When Cr2ZnB in P63/mmc is calculated with PBEsol, the electronic density of states near the Fermi level (within about 0.2 eV) is 0.942 states/eV per atom, the shear modulus (VRH average) is 103.5 GPa, the E_VRH is 258.8 GPa, the elastic stiffness coefficient c11 is 302.1 GPa, the elastic stiffness coefficient c12 is 72.30 GPa and the elastic stiffness coefficient c13 is 133.3 GPa.

When cubic Hf-Ti-Ru compound HfTiRu2 in Fm-3m (+1.2% biaxial strain in the (001) plane) is calculated with PBEsol, the electronic density of states near the Fermi level (within about 0.2 eV) is 0.222 states/eV per atom, the strain energy is 6.298 meV/atom and the average in-plane stress (σ_xx + σ_yy)/2 (tensile > 0) is 5.396 GPa.

When monoclinic Nb-W-Mo compound Nb3W2Mo in P2/m is calculated with r2SCAN, the electronic density of states near the Fermi level (within about 0.2 eV) is 0.617 states/eV per atom.

We ran WC on tetragonal Ba2TaSnO6 (barium tantalum tin oxide) in P4/mmm (+1.5% uniaxial strain along [110]) and found that its electronic density of states near the Fermi level (within about 0.2 eV) is 0.102 states/eV per atom, its strain energy is 2.032 meV/atom and its σ (uniaxial, tension positive) is 3.121 GPa.

We ran TPSS on cubic Sc-Ir-In compound ScIr2In in Fm-3m and found that its electronic density of states near the Fermi level (within about 0.2 eV) is 0.205 states/eV per atom and its mean carrier speed at the Fermi energy is 4.151 10⁵ m/s.

When tetragonal W-Ni-Au compound WNi2Au in P4/mmm (on the lattice of WNi2Cu) is calculated with HSE12+SOC, the electronic density of states near the Fermi level (within about 0.2 eV) is 0.322 states/eV per atom and the mean carrier speed at the Fermi energy is 7.020 10⁵ m/s.

We ran r2SCAN+rVV10 on rhombohedral Ir-Ni-Pt compound Ir2NiPt2 in R-3m and found that its electronic density of states near the Fermi level (within about 0.2 eV) is 0.946 states/eV per atom, its spin polarisation near the Fermi level is -9.82 % and its maximum spin magnetic moment on a single atom is 1.051 μB.

We ran PBEsol on Hf2ZrNbN4 in P3m1 and found that its electronic density of states near the Fermi level (within about 0.2 eV) is 0.349 states/eV per atom, its shear modulus (VRH average) is 164.8 GPa, its E_VRH is 415.2 GPa, its elastic stiffness coefficient c11 is 533.9 GPa, its elastic stiffness coefficient c12 is 158.9 GPa and its elastic stiffness coefficient c13 is 162.8 GPa.

When monoclinic La-Ag-Cu compound La2Ag3Cu in Cm is calculated with r2SCAN+SOC, the electronic density of states near the Fermi level (within about 0.2 eV) is 0.738 states/eV per atom.

We ran rMS-RPBEl on L12 Pt3Sn (+1% biaxial strain in the (111) plane, other dimensions held) and found that its electronic density of states near the Fermi level (within about 0.2 eV) is 0.317 states/eV per atom, its mean carrier speed at the Fermi energy is 3.122 10⁵ m/s, its strain energy is 4.772 meV/atom and its average in-plane stress (σ_xx + σ_yy)/2 (tensile > 0) is 4.825 GPa.

When LuAuSi in P63mc is calculated with HISS+SOC, the electronic density of states near the Fermi level (within about 0.2 eV) is 0.179 states/eV per atom.

We ran OFR2 on LaTiPt2Zn in I-4m2 and found that its electronic density of states near the Fermi level (within about 0.2 eV) is 1.081 states/eV per atom.

We ran optB86b-vdW on hexagonal Cd-Cu-In compound CdCu6In in P-6m2 (remark: doubtful) and found that its electronic density of states near the Fermi level (within about 0.2 eV) is 0.329 states/eV per atom.

We ran MS2 on RuRh3 in P4/mmm and found that its electronic density of states near the Fermi level (within about 0.2 eV) is 1.164 states/eV per atom and its mean carrier speed at the Fermi energy is 5.048 10⁵ m/s.

When tetragonal BaZnGe3 (barium zinc germanide) in I4mm is calculated with MS-PBEl, the electronic density of states near the Fermi level (within about 0.2 eV) is 0.303 states/eV per atom.

When orthorhombic Cu2GeSe3 is calculated with vdW-DF2, the electronic density of states near the Fermi level (within about 0.2 eV) is 0.265 states/eV per atom.

When tetragonal Ag-Cu-Sn compound AgCu2Sn in P4mm is calculated with r2SCAN, the electronic density of states near the Fermi level (within about 0.2 eV) is 0.261 states/eV per atom and the mean carrier speed at the Fermi energy is 9.558 10⁵ m/s.

When tetragonal Si2CGe in P-4m2 is calculated with SG4, the electronic density of states near the Fermi level (within about 0.2 eV) is 0.150 states/eV per atom.

We ran LDA on Hf4ZnInN2 in P-6m2 and found that its electronic density of states near the Fermi level (within about 0.2 eV) is 0.316 states/eV per atom.

We ran r2SCAN on ZrTi4C5 in I4/m (on the lattice of TaTi4C5) and found that its electronic density of states near the Fermi level (within about 0.2 eV) is 0.125 states/eV per atom.

When cubic Ti3Ge (titanium germanide) in Pm-3m is calculated with LDA, the electronic density of states near the Fermi level (within about 0.2 eV) is 1.318 states/eV per atom.

We ran rVV10 on ZrTiSe2Te2 in P3m1 (+1% uniaxial strain along [11-20], other dimensions held) and found that its electronic density of states near the Fermi level (within about 0.2 eV) is 0.366 states/eV per atom, its strain energy is 0.628 meV/atom and its σ (uniaxial, tension positive) is 0.756 GPa.

When rhombohedral Ti-Mo compound TiMo4 in R-3m is calculated with r2SCAN, the electronic density of states near the Fermi level (within about 0.2 eV) is 0.496 states/eV per atom.

We ran r2SCAN on monoclinic ZrTiSb2O in C2/m and found that its electronic density of states near the Fermi level (within about 0.2 eV) is 0.390 states/eV per atom.

We ran HSE12s on trigonal Fe-Al compound Fe7Al2 in P-3m1 and found that its electronic density of states near the Fermi level (within about 0.2 eV) is 0.462 states/eV per atom, its spin polarisation near the Fermi level is -49.23 % and its maximum spin magnetic moment on a single atom is 3.332 μB.

We ran PBEsol on tetragonal Hf3VCN2 in I4mm and found that its electronic density of states near the Fermi level (within about 0.2 eV) is 0.474 states/eV per atom, its shear modulus (VRH average) is 125.5 GPa, its E_VRH is 318.4 GPa, its elastic stiffness coefficient c11 is 414.0 GPa, its elastic stiffness coefficient c12 is 154.5 GPa and its elastic stiffness coefficient c13 is 116.1 GPa.

When tetragonal InB3As2Sb2 in P-4m2 is calculated with WC, the electronic density of states near the Fermi level (within about 0.2 eV) is 0.048 states/eV per atom.

We ran TM on cubic Zr3TiN (zirconium titanium nitride) in Pm-3m and found that its electronic density of states near the Fermi level (within about 0.2 eV) is 1.005 states/eV per atom.

When tetragonal La-Ta-Ru compound LaTa2Ru3 in P4/mmm is calculated with OFR2, the electronic density of states near the Fermi level (within about 0.2 eV) is 0.651 states/eV per atom.

When cubic Co-Ru compound CoRu7 in Fm-3m is calculated with SOGGA, the electronic density of states near the Fermi level (within about 0.2 eV) is 0.971 states/eV per atom, the shear modulus (VRH average) is 220.8 GPa, the E_VRH is 546.0 GPa, the elastic stiffness coefficient c11 is 555.1 GPa, the elastic stiffness coefficient c12 is 240.4 GPa and the elastic stiffness coefficient c44 is 277.1 GPa.

We ran LDA on cubic Mg-Ni-Ag compound Mg2NiAg in Fm-3m (on the lattice of Mg2PtAg) and found that its electronic density of states near the Fermi level (within about 0.2 eV) is 0.428 states/eV per atom, its mean carrier speed at the Fermi energy is 7.981 10⁵ m/s and its maximum spin magnetic moment on a single atom is 0.000 μB.

When rhombohedral In2Al3P3Sb2 in R3m (on the lattice of Ga2Al3P3Sb2) is calculated with AM05, the electronic density of states near the Fermi level (within about 0.2 eV) is 0.087 states/eV per atom.